{"formula": "monoclinic hafnium(IV) oxide", "sg": "P2₁/c", "case": "Cd_Hf defect, total magnetization (μB): 0 for q = 0, 1 for q = -1", "xc": "HISS", "remark": "a lower electronic state was found; one charge is never the lowest (negative U); such values missed their lab check", "Franck–Condon shift dFC in charge state 0, from the geometry of charge state -1 [eV]": 3.15}